{"formula": "gas-phase dissociation Mo(CO)(CNMe)⁻ → Mo(CNMe)⁻ + CO", "case": "CNMe: methyl isocyanide", "xc": "ωB97M-V//ωB97X-D3(BJ)", "remark": "not checked against measurements; unsure, as CCSD(T) disagrees; spin-contaminated", "dissociation energy (T = 0 K) [eV]": 1.43}